zinc-blende InP, gold diffusing interstitially, path: the lowest for long-range travel, charge +1; DFT-r2SCAN (remark: a rival form or path lies close; this method missed its lab check); migration energy E_m at ΔV/V_0 = -1.5% (hydrostatic) 0.656 eV; migration energy E_m at ΔV/V_0 = +1.5% (hydrostatic) 0.681 eV; E_m at -2% biaxial (001) in-plane strain, most favourable orientation 0.611 eV; E_m at +2% biaxial (001) in-plane strain, most favourable orientation 0.627 eV; lowest migration barrier over all orientations with uniaxial stress along [110] giving -1% strain 0.650 eV; lowest migration barrier over all orientations with uniaxial stress along [110] giving +1% strain 0.648 eV